r²SCAN run on Sm2BiO2 in I4/mmm, (101) surface, ending in half a plane of Bi over O finished: isotropic part of the surface stress tensor (positive for tension) = 0.6 N/m
r²SCAN run on LuRu3O9 in P21/m, No. 11, (010) slab, top layer LuO2.5 (out of LuO3), then 2 O, from the bulk band edges finished: ionization potential (IP) = 5.1 eV
HSE06 run on Sr2(CN2)Cl2 in C2/m, No. 12, S_Cl finished: (0/+1) donor level above the valence band = 0.57 eV, (0/+1) donor level below the conduction band = 4.89 eV, (-1/0) acceptor level above the valence band = 1.31 eV, (-1/0) acceptor level below the conduction band = 4.15 eV
HSE06 run on GaN, Li_Ga–Zn_Ga complex (remark: the host may rearrange around Li_Ga–Zn_Ga(0)) finished: (-1/0) acceptor level above the valence band = 1.01 eV, (-1/0) acceptor level below the conduction band = 2.19 eV
r2SCAN+rVV10 run on Ba2As in I4/mmm, No. 139, (001) slab, top layer Ba, then As finished: γ_surf = 0.5 J/m²
r2SCAN with HSE06 band edges run on DyNiBi in F-43m, No. 216, O_Bi, at the allowed chemical potentials that minimize its formation energy finished: E_form (EF at midgap) = 4.79 eV
r²SCAN run on Sc4S in R-3m, No. 166, (0001) slab, top layer Sc, then Sc and S finished: change in distance of the outermost Sc atoms from the slab midplane on relaxation = -0.08 Å
r²SCAN run on LaGe in Cmcm, No. 63, (100) slab, top layer LaGe, then LaGe finished: isotropic part of the surface stress tensor (positive for tension) = 0.6 N/m
r2SCAN with HSE06 band edges run on quartz (SiO2) in P3221, No. 154, B_Si, at the allowed chemical potentials that minimize its formation energy (remark: further charges may be stable) finished: E_form (EF at midgap) = 0.70 eV
r2SCAN with HSE06 band edges run on tetragonal BaTiO3 in P4mm, C on O's site, site 2c at 0.5 0 0.52 (remark: By its imaginary polar vibration the perfect crystal would distort at 0 K, and these numbers are for the undistorted form) finished: FWHM at 300 K of the luminescence from hole capture by a centre of charge -2 = 0.59 eV
r²SCAN run on diamond (C), As_C–Be_C complex finished: (0/+1) donor level above the valence band = 1.10 eV, (-1/0) acceptor level above the valence band = 1.67 eV
r2SCAN+rVV10 with HSE06 band edges run on Mg3TeSe2 in Cc, No. 9, vanadium dopant on a Mg site, on the 4a site, fractional coordinates 0.03, 0.41, 0.02 finished: zero-phonon line for electron capture in charge state +1 = 1.70 eV, relaxation energy for electron capture in charge state +1 = 0.39 eV, average phonon energy for electron capture in charge state +1 = 28 meV, lower bound on the Huang–Rhys factor S for electron capture in charge state +1 = 14.0, classical CC-diagram barrier to nonradiative electron trapping by a defect of charge +1 = 1.11 eV, luminescence peak if a centre of charge +1 captures an electron radiatively = 1.31 eV
r2SCAN with HSE06 band edges run on IrSbAs in P21/c, No. 14, Te_As finished: number of singly occupied orbitals in the +1 charge state = 0.00, number of singly occupied orbitals in the 0 charge state = 1
r2SCAN+U run on Ba3Mn2O8 in R-3m, (0001) surface, ending in Ba over 3 O, from the bulk band edges finished: electron affinity (EA) = 1.5 eV
r2SCAN+rVV10 with HSE06 band edges run on Sr2MgBiSb in Cmc21, No. 36, V_Bi, at the allowed chemical potentials that minimize its formation energy finished: E_form (EF at midgap) = 1.23 eV
r²SCAN run on Zr3CN2 in P-3m1, (0001) surface, ending in Zr over C finished: workfunction = 4.4 eV
r²SCAN run on AlAs, V_As-mediated S_As diffusion, 2- charge state (remark: this method missed its lab check) finished: Em (3D) = 2.84 eV
r²SCAN run on Ba4PtO6 in R-3c, No. 167, (01-12) slab, top layer a half layer of Ba, then O (remark: The ionisation energy lies outside the usual range, so it may be wrong) finished: isotropic part of the surface stress tensor (positive for tension) = 0.8 N/m
r2SCAN+rVV10 run on MgBr2 in P-3m1, No. 164, (10-10) slab, top layer Br, then Mg finished: theoretical Eg(surface) = 5.12 eV
r²SCAN run on CaReO4Cl·2H2O in Cmcm, No. 63, (110) slab, top layer O, then Cl, from the bulk band edges finished: electron affinity (EA) = 4.2 eV
r2SCAN+rVV10 run on suredaite (PbSnS3), (100) slab, top layer Pb, then S, from the bulk band edges finished: ionization potential (IP) = 5.7 eV
r2SCAN+U run on spinel MnFe2O4 finished: net spin moment = 0.7 Bohr magnetons per atom [experiment: saturation moment per atom 0.657 μB (spinel, approximate)]
r²SCAN run on Lu2TiO5 in Pnma, No. 62, (210) slab, top layer 4 O, then O, from the bulk band edges finished: ionization potential (IP) = 6.6 eV
r²SCAN run on LiEu4B3N6 in Im-3m, No. 229, neutral V_Eu, Eu-rich finished: energy of formation with atoms fixed at their unrelaxed positions = 3.07 eV, ΔM_tot = -9 Bohr magnetons